Computed values

When Rb₂SnCl₄I₂ (I4/mmm) is calculated with revTPSS, the reflectance at 589 nm is 12.19 %, the n(589 nm) is 2.069, the extinction coefficient κ (λ = 589 nm) is 0.078, the n(193 nm) is 1.997 and the extinction coefficient κ (λ = 193 nm) is 0.787.

We ran GGA-PBEsol on YScCu₂Te₄ (P2/m) and found that its reflectance at 589 nm is 38.77 %, its n(589 nm) is 3.329, its extinction coefficient κ (λ = 589 nm) is 1.734, its n(193 nm) is 1.630 and its extinction coefficient κ (λ = 193 nm) is 2.077.

We ran WC on tetragonal TaRu (biaxially strained by +1% in the (100) plane, cell otherwise fixed) and found that its reflectance at 589 nm is 53.41 %, its n(589 nm) is 4.458, its extinction coefficient κ (λ = 589 nm) is 2.913, its n(193 nm) is 1.091 and its extinction coefficient κ (λ = 193 nm) is 3.040.

When V₅RhCd₂ (P-4m2) (at the lattice parameters of V₅RhGa₂) is calculated with GGA-PBEsol, the reflectance at 589 nm is 63.43 %, the n(589 nm) is 3.393, the extinction coefficient κ (λ = 589 nm) is 4.221, the n(193 nm) is 1.086 and the extinction coefficient κ (λ = 193 nm) is 2.257.

We ran r²SCAN on Ta₂TiWCo₈ (P-4m2) (remark: doubtful: two programs disagree under PBEsol) and found that its reflectance at 589 nm is 59.03 %, its extinction coefficient κ (λ = 589 nm) is 3.701 and its extinction coefficient κ (λ = 193 nm) is 2.345.

We ran r²SCAN on MoSn₂S₂Se₄ (P3m1) (at 6 gigapascals) and found that its reflectance at 589 nm is 30.41 %, its n(589 nm) is 3.295, its extinction coefficient κ (λ = 589 nm) is 0.702, its n(193 nm) is 2.117 and its extinction coefficient κ (λ = 193 nm) is 2.409.

We ran r²SCAN on BaCuZn₂ (Cmcm) and found that its reflectance at 589 nm is 60.35 %, its n(589 nm) is 1.597, its extinction coefficient κ (λ = 589 nm) is 3.060, its n(193 nm) is 0.842 and its extinction coefficient κ (λ = 193 nm) is 1.441.

We ran GGA-PBEsol on Sr₂Pt₄Si₃ (I-4m2) (remark: doubtful: the k-mesh, or the interpolation on it, may be too coarse) and found that its reflectance at 589 nm is 52.11 %, its n(589 nm) is 2.758 and its extinction coefficient κ (λ = 589 nm) is 2.986.

We ran LAK on MgSiO₃ post-perovskite and found that its reflectance at 589 nm is 7.228 %, its n(589 nm) is 1.735, its extinction coefficient κ (λ = 589 nm) is 0.000, its n(193 nm) is 1.937 and its extinction coefficient κ (λ = 193 nm) is 0.043. In experiments on MgSiO3 (clinoenstatite), the refractive index is 1.66 (at 589 nm, single listed index).

We ran DFT-LDA on CrIrTe (Cmcm) and found that its reflectance at 589 nm is 53.83 %, its n(589 nm) is 4.815, its extinction coefficient κ (λ = 589 nm) is 2.810, its n(193 nm) is 1.615 and its extinction coefficient κ (λ = 193 nm) is 1.980.

We ran WC on Nb₃MoRu₂ (P4/mmm) (-1.5% uniaxial strain parallel to [001]) and found that its reflectance at 589 nm is 65.80 %, its n(589 nm) is 4.170, its extinction coefficient κ (λ = 589 nm) is 4.694, its n(193 nm) is 0.855 and its extinction coefficient κ (λ = 193 nm) is 3.025.

We ran GAM on Pt3AgCd2 (P4/mmm) (on the lattice of Pt3AgZn2) and found that its reflectance at 589 nm is 58.63 %, its n(589 nm) is 2.404, its extinction coefficient κ (λ = 589 nm) is 3.415, its n(193 nm) is 1.317 and its extinction coefficient κ (λ = 193 nm) is 1.505.

We ran GGA-PBEsol on TaTi3C2Ge2 (Pmm2) (+1.6% uniaxial strain along [001], other dimensions held) and found that its reflectance at 589 nm is 49.08 %, its n(589 nm) is 3.839, its extinction coefficient κ (λ = 589 nm) is 2.597, its n(193 nm) is 1.512 and its extinction coefficient κ (λ = 193 nm) is 2.553.

When Ta₄FeP (P4/mcc) ((001)-plane biaxial strain: +2.4%) is calculated with GGA-PBEsol, the reflectance at 589 nm is 57.10 % and the n(193 nm) is 1.838.

When KNaLiCu3P2 (R3m) is calculated with HSE (remark: doubtful), the reflectance at 589 nm is 41.03 % and the extinction coefficient κ (λ = 589 nm) is 1.173.

When Na2Zn2GeSn (P-6m2) is calculated with r²SCAN, the reflectance at 589 nm is 31.11 %, the n(589 nm) is 2.376, the extinction coefficient κ (λ = 589 nm) is 1.549, the n(193 nm) is 0.674 and the extinction coefficient κ (λ = 193 nm) is 1.867.

When Ga₄SbBi₃ (P-43m) is calculated with r²SCAN, the reflectance at 589 nm is 41.94 %, the extinction coefficient κ (λ = 589 nm) is 1.981, the n(193 nm) is 0.791 and the extinction coefficient κ (λ = 193 nm) is 2.153.

When Au₂Cu (Fmmm) (I4mm ordered phase) is calculated with r²SCAN (remark: doubtful: two programs disagree under PBEsol), the reflectance at 589 nm is 67.02 %, the n(589 nm) is 1.129 and the n(193 nm) is 1.375.

We ran r²SCAN on WAu5 (P-62m) (-1.2% biaxial strain in the (0001) plane) and found that its reflectance at 589 nm is 51.12 %, its n(589 nm) is 3.577, its extinction coefficient κ (λ = 589 nm) is 2.885, its n(193 nm) is 1.479 and its extinction coefficient κ (λ = 193 nm) is 2.060.

We ran revTPSS on Mg₃IrO₆ (R-3) and found that its reflectance at 589 nm is 31.04 %, its n(589 nm) is 1.476, its extinction coefficient κ (λ = 589 nm) is 1.559, its n(193 nm) is 1.926 and its extinction coefficient κ (λ = 193 nm) is 1.357.

When VNbGe₂ (P-6m2) (at 5 gigapascals) is calculated with r²SCAN, the reflectance at 589 nm is 47.10 %, the n(589 nm) is 3.242, the extinction coefficient κ (λ = 589 nm) is 2.554, the n(193 nm) is 2.236 and the extinction coefficient κ (λ = 193 nm) is 2.544.

When MgSnS₂ (P4/nmm) (at the lattice parameters of MgSnSe₂) is calculated with SOGGA, the reflectance at 589 nm is 38.82 %, the n(589 nm) is 4.027, the n(193 nm) is 1.946 and the extinction coefficient κ (λ = 193 nm) is 1.833.

We ran r2SCAN+D3(BJ) on W₂MoS₂Se₂Te₂ (P3m1) ((0001)-plane biaxial strain: +3%) and found that its reflectance at 589 nm is 37.72 %, its n(589 nm) is 3.910, its extinction coefficient κ (λ = 589 nm) is 1.002, its n(193 nm) is 1.726 and its extinction coefficient κ (λ = 193 nm) is 1.917.

When RuCuCo (Pmm2) is calculated with GGA-PBEsol, the reflectance at 589 nm is 72.66 %, the n(589 nm) is 3.284, the extinction coefficient κ (λ = 589 nm) is 5.449, the n(193 nm) is 1.096 and the extinction coefficient κ (λ = 193 nm) is 2.195.

When ordered Ba₁.₅Sr₀.₅NiPO₆ (P-4m2) is calculated with GGA-PBEsol (remark: doubtful: two programs disagree under PBEsol), the reflectance at 589 nm is 19.01 % and the extinction coefficient κ (λ = 589 nm) is 1.043.

We ran GGA-PBEsol on KMoOsO₆ (P312) (at the lattice parameters of KCrOsO₆) and found that its reflectance at 589 nm is 13.41 %, its n(589 nm) is 2.113, its extinction coefficient κ (λ = 589 nm) is 0.264, its n(193 nm) is 2.051 and its extinction coefficient κ (λ = 193 nm) is 0.464.

We ran r²SCAN on Au₃InSb₂ (Cmcm) (-1% uniaxial strain parallel to [100]) and found that its reflectance at 589 nm is 78.95 %, its n(589 nm) is 1.784, its extinction coefficient κ (λ = 589 nm) is 5.114, its n(193 nm) is 1.007 and its extinction coefficient κ (λ = 193 nm) is 1.837.

We ran HSE06+BSE on Bi₂LaAlO₆ (R3) and found that its reflectance at 589 nm is 19.16 % and its n(589 nm) is 2.557.

When Sb₂S₂Te (I4/mmm) is calculated with r²SCAN, the reflectance at 589 nm is 59.41 %, the n(589 nm) is 5.052, the extinction coefficient κ (λ = 589 nm) is 3.628, the n(193 nm) is 1.159 and the extinction coefficient κ (λ = 193 nm) is 1.770.

When In₂Ga₄PSb₅ (P3m1) is calculated with GGA-PBEsol, the reflectance at 589 nm is 44.78 %, the n(589 nm) is 4.701, the extinction coefficient κ (λ = 589 nm) is 1.246, the n(193 nm) is 0.782 and the extinction coefficient κ (λ = 193 nm) is 2.205.

We ran GGA-PBEsol on Zr₄RhCu (Cmmm) and found that its reflectance at 589 nm is 65.34 %, its n(589 nm) is 2.967, its extinction coefficient κ (λ = 589 nm) is 4.302, its n(193 nm) is 1.137 and its extinction coefficient κ (λ = 193 nm) is 2.254.

When Mn₄GaC₂As (P-6m2) (at 3 gigapascals) is calculated with GGA-PBEsol, the reflectance at 589 nm is 51.48 %, the n(589 nm) is 3.666, the extinction coefficient κ (λ = 589 nm) is 2.907, the n(193 nm) is 1.513 and the extinction coefficient κ (λ = 193 nm) is 2.773.